Simulation summary

| formula | case | theory | remark | net Ir growth per cycle (400 °C) [atoms/nm²] |
|---|---|---|---|---|
| AB-type thermal ALD process for Ir on Ir(111) (A = Ir(butadiene)Cp, B = O3) | doses: 10 Pa for 2 s then 100 Pa for 10 s, with 5 s purges | a mean-field microkinetic model on optB88-vdW//rev-vdW-DF2 (worse than guessing on published processes) | this model missed its lab check; the model has no sink for the precursor's carbon, so any that stays limits growth; saturation is unsure, as dense layers rebuild the surface; no growth of Ir; that may be false, as this functional puts deposition too far uphill; the outcome rests on a by-product's vapour pressure, which is very unsure | 0.093 |